{"compound": "α-cristobalite SiO2(101) with 4.9 single silanols per nm²", "system": "C atom (in C12H34N4Zr; bonded to 3 H and C; C-C 1.52 Å) of reacted Zr(NEtMe)4 (turned into C12H34N4Zr (with H2 from the slab, on O)), coverage 0.61 per nm²", "method": "r2SCAN ΔSCF on r2SCAN+rVV10 geometries", "remark": "its lab check passed, but had no case like this; other products may be lower", "carbon 1s ionisation energy referred to the adsorbate-free surface's vacuum level after calibration against a single measured line [eV]": 290.63}